CsCl-type NiAl Σ9 (221)[11̄0] symmetric tilt grain boundary with interstitial H, 1.35 solute atoms per nm²
functional: PBEsol + Landauer transport
remark: the same calculation in r2SCAN missed its lab check on pure metals' clean boundaries; a lower structure may exist; may not be converged
increase in resistance-area product over the clean boundary: 0 fΩ m²
resistance-area product: 1.06 fΩ m²
mean reflection coefficient for electrons: 52.9 %
Landauer conductance divided by cross-sectional area: 0.5009 ×10¹⁵ S/m²

interstitial O at the asymmetric 53° grain boundary (12 -10 -2 3)/(-4 -6 10 13) in hcp Ru, site ranked 100 of 161 from the most stable by a learned potential, 0.77 solute atoms per nm²
functional: r2SCAN + Landauer transport
remark: this method missed its lab check on pure metals' clean boundaries
increase in resistance-area product over the clean boundary: 0.068 fΩ m²
resistance-area product: 0.854 fΩ m²
R̄ for electrons incident from the (12 -10 -2 3) grain: 54.1 %
R̄ for electrons incident from the (-4 -6 10 13) grain: 61.0 %
Landauer conductance divided by cross-sectional area: 0.6733 ×10¹⁵ S/m²

Ag at the Σ5 (210)[001] symmetric tilt grain boundary in fcc Cu, substituting for Cu, 1.17 solute atoms per nm²
functional: PBEsol + Landauer transport
remark: the same calculation in r2SCAN missed its lab check on pure metals' clean boundaries
increase in resistance-area product over the clean boundary: 0.013 fΩ m²
resistance-area product: 0.153 fΩ m²
mean reflection coefficient for electrons: 15.1 %
Landauer conductance divided by cross-sectional area: 0.9844 ×10¹⁵ S/m²

boron incorporated interstitially at a Σ = 5 symmetric tilt boundary ((210) boundary plane, [001] rotation axis) in RuAl with the CsCl structure, 0.84 solute atoms per nm²
functional: LAK + Landauer transport
remark: the same calculation in r2SCAN missed its lab check on pure metals' clean boundaries; may not be converged
increase in resistance-area product over the clean boundary: 0.11 fΩ m²
resistance-area product: 2.06 fΩ m²
mean reflection coefficient for electrons: 73.3 %
Landauer conductance divided by cross-sectional area: 0.3553 ×10¹⁵ S/m²

W solute at the bcc Mo Σ13 (510)[001] STGB, substituting for Mo, 1.32 solute atoms per nm²
functional: r2SCAN + Landauer transport
remark: this method missed its lab check on pure metals' clean boundaries; the solute hardly binds there; the solute's site lies off the boundary plane; may not be converged
increase in resistance-area product over the clean boundary: 0.011 fΩ m²
resistance-area product: 0.599 fΩ m²
mean reflection coefficient for electrons: 42.5 %
Landauer conductance divided by cross-sectional area: 0.7100 ×10¹⁵ S/m²

aluminum at a coherent Σ3 (111)[11̄0] twin boundary in face-centered cubic iridium, substituting for Ir, 3.12 solute atoms per nm²
functional: PBEsol + Landauer transport
remark: the same calculation in r2SCAN missed its lab check on pure metals' clean boundaries; may not be converged
increase in resistance-area product over the clean boundary: 0.278 fΩ m²
resistance-area product: 0.375 fΩ m²
mean reflection coefficient for electrons: 41.8 %
Landauer conductance divided by cross-sectional area: 1.115 ×10¹⁵ S/m²

Mo substituted for Ti at the (011) twin boundary in TiSi₂ (C54 structure), 0.88 solute atoms per nm², with a the shortest axis and c the longest
functional: PBEsol + Landauer transport
remark: the same calculation in r2SCAN missed its lab check on pure metals' clean boundaries; the solute hardly binds there; the solute's site lies off the boundary plane; may not be converged
increase in resistance-area product over the clean boundary: 0.153 fΩ m²
resistance-area product: 0.937 fΩ m²
mean reflection coefficient for electrons: 36.4 %
Landauer conductance divided by cross-sectional area: 0.3888 ×10¹⁵ S/m²

P substituting for Al at the Σ3 (112)[1-10] symmetric tilt grain boundary in L12 Al3Sc, 0.61 solute atoms per nm²
functional: r2SCAN + Landauer transport
remark: this method missed its lab check on pure metals' clean boundaries; may not be converged
increase in resistance-area product over the clean boundary: 0.020 fΩ m²
resistance-area product: 1.79 fΩ m²
mean reflection coefficient for electrons: 50.2 %
Landauer conductance divided by cross-sectional area: 0.2799 ×10¹⁵ S/m²

N at the symmetric Σ11 (113)[11̄0] tilt GB in face-centered cubic Rh, interstitial, 8.35 solute atoms per nm²
functional: r2SCAN + Landauer transport
remark: this method missed its lab check on pure metals' clean boundaries; may not be converged
increase in resistance-area product over the clean boundary: 0.323 fΩ m²
resistance-area product: 0.517 fΩ m²
mean reflection coefficient for electrons: 54.9 %
Landauer conductance divided by cross-sectional area: 1.061 ×10¹⁵ S/m²

Ti substituting for Si at the (110) twin boundary in MnP-type NiSi, 1.47 solute atoms per nm²
functional: LAK + Landauer transport
remark: the same calculation in r2SCAN missed its lab check on pure metals' clean boundaries; may not be converged
increase in resistance-area product over the clean boundary: 0.3 fΩ m²
resistance-area product: 1.49 fΩ m²
mean reflection coefficient for electrons: 47.2 %
Landauer conductance divided by cross-sectional area: 0.3165 ×10¹⁵ S/m²